| Formula | Symmetry | Functional | Result |
|---|---|---|---|
| tetragonal Ag4Mg8La | #139 | r2SCAN meta-GGA | unscreened Drude plasma energy 4.16 eV; minimum unscreened plasma energy over polarizations 3.94 eV; lowest bulk plasmon energy 9.48 eV; localised surface plasmon Q factor (−ε1/ε2) for 633 nm light 0.87; solar absorptance of an opaque sample 26 %; VLT (10 nm film) 30 % |
| orthorhombic Ga2AgY | #62 | r2SCAN meta-GGA | unscreened Drude plasma energy 1.57 eV; minimum unscreened plasma energy over polarizations 1.02 eV; lowest bulk plasmon energy 13.83 eV; solar absorptance of an opaque sample 42 %; VLT (10 nm film) 14 %; width of the energy range where the principal components of Re ε differ in sign 0.00 eV |
| cubic Fe4MnSc | #216 | r2SCAN meta-GGA | unscreened Drude plasma energy 3.51 eV; lowest bulk plasmon energy 9.19 eV; localised surface plasmon Q factor (−ε1/ε2) for 633 nm light 0.10; solar absorptance of an opaque sample 41 %; VLT (10 nm film) 23 %; average interband dielectric loss factor ε″ over the 800–2500 nm band 39 |
| orthorhombic Ga3Mn3V2 | #71 | r2SCAN meta-GGA | unscreened Drude plasma energy 2.62 eV; minimum unscreened plasma energy over polarizations 1.00 eV; lowest bulk plasmon energy 17.23 eV; solar absorptance of an opaque sample 46 %; VLT (10 nm film) 17 %; width of the energy range where the principal components of Re ε differ in sign 0.00 eV |
| tetragonal Au3BaGe | #129 | r2SCAN meta-GGA | unscreened Drude plasma energy 4.75 eV; minimum unscreened plasma energy over polarizations 4.21 eV; localised surface plasmon Q factor (−ε1/ε2) for 633 nm light 0.13; solar absorptance of an opaque sample 44 %; VLT (10 nm film) 31 %; average interband dielectric loss factor ε″ over the 800–2500 nm band 18 |
| tetragonal Co2MoTi3 | #123 | r2SCAN meta-GGA | unscreened Drude plasma energy 3.80 eV; minimum unscreened plasma energy over polarizations 1.61 eV; lowest bulk plasmon energy 13.96 eV; solar absorptance of an opaque sample 40 %; VLT (10 nm film) 17 %; width of the energy range where the principal components of Re ε differ in sign 0.00 eV |
| SrLa2Rh2 | C2/m | r2SCAN meta-GGA | unscreened Drude plasma energy 2.35 eV; minimum unscreened plasma energy over polarizations 1.83 eV; lowest bulk plasmon energy 10.36 eV; solar absorptance of an opaque sample 50 %; VLT (10 nm film) 31 %; width of the energy range where the principal components of Re ε differ in sign 0.00 eV |
| orthorhombic BiAuPd | #63 | r2SCAN meta-GGA | unscreened Drude plasma energy 4.85 eV; minimum unscreened plasma energy over polarizations 4.60 eV; lowest bulk plasmon energy 10.79 eV; localised surface plasmon Q factor (−ε1/ε2) for 633 nm light 0.27; solar absorptance of an opaque sample 34 %; VLT (10 nm film) 16 % |
| tetragonal CuPtPdRh | #99 | r2SCAN meta-GGA | unscreened Drude plasma energy 6.15 eV; minimum unscreened plasma energy over polarizations 5.49 eV; localised surface plasmon Q factor (−ε1/ε2) for 633 nm light 0.73; solar absorptance of an opaque sample 26 %; VLT (10 nm film) 18 %; width of the energy range where the principal components of Re ε differ in sign 0.00 eV |
| Mg3Au4Ge | R-3m | r2SCAN meta-GGA | unscreened Drude plasma energy 6.44 eV; minimum unscreened plasma energy over polarizations 5.97 eV; lowest bulk plasmon energy 11.57 eV; localised surface plasmon Q factor (−ε1/ε2) for 633 nm light 0.78; solar absorptance of an opaque sample 23 %; VLT (10 nm film) 14 % |
| tetragonal V5SiC2 | #140 | r2SCAN meta-GGA | unscreened Drude plasma energy 3.38 eV; minimum unscreened plasma energy over polarizations 3.13 eV; solar absorptance of an opaque sample 42 %; VLT (10 nm film) 21 %; average interband dielectric loss factor ε″ over the 800–2500 nm band 43 |
| Sr2MgCu2Zn | Ibam | r2SCAN meta-GGA | unscreened Drude plasma energy 4.24 eV; minimum unscreened plasma energy over polarizations 2.77 eV; lowest bulk plasmon energy 10.30 eV; localised surface plasmon Q factor (−ε1/ε2) for 633 nm light 0.80; solar absorptance of an opaque sample 28 %; VLT (10 nm film) 36 % |